Computed values

Task: estimate the GGA-PBEsol result for Fe5Pt4Mn (P4/mmm, No. 123).
Answer: magnetization M 1.84 Bohr magnetons per atom

Q: What does HSE give for BaMnOsO6 (P312, No. 149) (↑↑ spin arrangement)?
A: The magnetization M is 0.11 Bohr magnetons per atom.

Q: What does SCAN give for NbCu7 (Fm-3m, No. 225)?
A: The magnetization M is 0.25 Bohr magnetons per atom.

Task: estimate the GGA-PBEsol result for CoNb2O6 (C2/m, No. 12).
Answer: magnetization M 0.33 Bohr magnetons per atom

Q: What does PBEsol+SOC give for C4H12Cl2CoN20 (P4nc, No. 104) (external pressure of 16 GPa)?
A: The magnetization M is 0.03 Bohr magnetons per atom.

Q: What does OFR2 give for La3TiAl2O9 (P-3m1, No. 164)?
A: The magnetization M is 0.06 Bohr magnetons per atom.

Q: What does HSE give for C6H23N3NiO7Se (P-1) (on the lattice of C6H23N3NiO7S)?
A: The magnetization M is 0.05 Bohr magnetons per atom.

Q: What does HISS give for Mn4Pt2CuAg (C222, No. 21) (biaxial ε∥ = +2%, (001) plane) (remark: doubtful: the result may have an error that comes from the set-up or the analysis)?
A: The magnetization M is 0.03 Bohr magnetons per atom.

Task: estimate the GGA-PBEsol result for Gd6CoTe2 (P-62m).
Answer: magnetization M 4.95 Bohr magnetons per atom

Task: estimate the GGA-PBEsol result for Sr2CoWO6 (Fm-3m, No. 225) (+1.6% biaxial strain in (001), no Poisson relaxation).
Answer: magnetization M 0.30 Bohr magnetons per atom

Q: What does r²SCAN give for Sr2VGeO6 (Fm-3m, No. 225)?
A: The magnetization M is 0.10 Bohr magnetons per atom.

Task: estimate the GGA-PBEsol result for YCo (Cmcm) (on the lattice of YAl).
Answer: magnetization M 0.34 Bohr magnetons per atom
As measured, YCo (amorphous) has a saturation moment per atom of 0.3 μB (film, 4.2 K).